First-principles data

Task: estimate the r2SCAN meta-GGA result for a cubic Ru4Zr3Er(111) slab (#229).
Answer: surface energy 2.42 J/m2

Q: What does r²SCAN+U give for trigonal RhGaCu2O4 (#164)?
A: The density is 6.66 g/cm³ and the energy above competing phases is 7 meV/atom.

Task: estimate the HSE06 hybrid DFT result for La4BiO4I (P4/mmm).
Answer: net magnetic moment 0.00 μB/atom

Q: What does DFT (PBEsol) give for rhombohedral Lu3Ca2N4 (#166)?
A: The shear modulus is 36 GPa and the Young's modulus is 94 GPa.

Task: estimate the r²SCAN+U result for orthorhombic FeCuO2 (#33).
Answer: shear modulus 27 GPa and Young's modulus 75 GPa

Task: estimate the r2SCAN meta-GGA result for orthorhombic Sn2CaO5 (#63).
Answer: lattice thermal conductivity in its best direction at 300 K by the Boltzmann equation in r2SCAN 5.27 W/(m K)

Q: What does AMSET (r²SCAN's bands fitted to HSE06's, with spin-orbit coupling) give for PbS3 (P21/m)?
A: The share of polar phonons in the pure crystal's scattering of holes at 300 K is 98 %, the ratio of the best axis's peak power factor with holes at 300 K by AMSET to the worst axis's at that doping is 8.5, the peak power factor with holes at 300 K by AMSET along the best axis is 15.1 μW/(cm K²), the conductivity with 10¹⁹ holes per cm³ at 300 K by AMSET is 298 S/cm and the mobility with 10¹⁹ holes per cm³ at 300 K by AMSET is 186 cm²/(V s).

Task: estimate the r²SCAN+rVV10 result for an orthorhombic CdAgCsTeSe(010) slab (#62).
Answer: surface energy 0.40 J/m2

Q: What does r2SCAN meta-GGA give for hexagonal Sn3Nb2Zr3 (#193)?
A: The shear modulus is 31 GPa and the Young's modulus is 86.1 GPa.

Task: estimate the r2SCAN meta-GGA result for Ti2V2W3Zn (P4mm).
Answer: bulk modulus 191 GPa

Measurements on TaS3 (monoclinic, P21/m) find a density of 6.2 g/cm³ (X-ray diffraction).
Task: estimate the vdW-DF3-opt2 result for triclinic TaS3 (#2).
Answer: density 6.14 g/cm³, energy above competing phases 85 meV/atom and states at Fermi level 0.19 per eV per atom

Task: estimate the DFT (PBEsol) result for hexagonal Ti2ScB6 (#191).
Answer: phonon-limited resistivity at 300 K along the best direction 6.08 μΩ cm, ratio of the highest to the lowest resistivity by direction 1.86, phonon-limited resistivity at 77 K by Ziman's formula 0.15 μΩ cm, rise of the phonon-limited resistivity with temperature at 300 K 0.561 % per K, Drude lifetime of the electrons at 300 K 35.9 fs and plasma energy in PBEsol 4.35 eV

Task: estimate the r²SCAN+rVV10 result for a tetragonal SnBiSe2(111) slab (#123) (remark: perhaps lowered by a distortion).
Answer: surface energy 0.21 J/m2

Task: estimate the r²SCAN+U result for hexagonal ordered Ba0.25Sr0.75MnO3 (#187).
Answer: lowest optical vibration at Γ 51 cm⁻¹

As measured, CdGeAs2 (I-42d) has a band gap of 0.54 eV (298 K).
Q: What does HSE06 hybrid DFT give for orthorhombic CdGeAs2 (#33)?
A: The calculated least direct gap is 0.66 eV.

Q: What does Boltzmann equation in r²SCAN+U, with Ni's mass set to 24.3 give for Ni2SiO4 spinel (temperature: 300, mass of: Ni, mass: 24.3)?
A: The mean width of the phonons, as a share of their frequency, at 300 K by the Boltzmann equation in r2SCAN+U, with one element's mass changed is 0.75 %, the share of the lattice thermal conductivity that is tunnelling between modes at 300 K by the Boltzmann equation in r2SCAN+U, with one element's mass changed is 2.76 %, the share of the heat-carrying phonons' scattering that is by four-phonon collisions at 300 K by the Boltzmann equation in r2SCAN+U, with one element's mass changed is 3.3 % and the free path beyond which half of the heat is carried at 300 K by the Boltzmann equation in r2SCAN+U, with one element's mass changed is 46.9 nm.